ZnInGaO4 (space group R3m), strontium atom occupying a gallium lattice site (Sr_{Ga}), ordered approximant, net defect charge -1 e / r²SCAN / on-site force constant of Sr along the softest direction 14.9 eV/Å² / Sr self-force constant in the principal direction of intermediate stiffness 15.2 eV/Å² / on-site IFC of Sr (stiffest axis) 15.2 eV/Å²
ZnO, strontium atom occupying a zinc lattice site (Sr_{Zn}), neutral charge state / r²SCAN / on-site force constant of Sr along the softest direction 10.8 eV/Å² / Sr self-force constant in the principal direction of intermediate stiffness 12.6 eV/Å² / on-site IFC of Sr (stiffest axis) 12.6 eV/Å²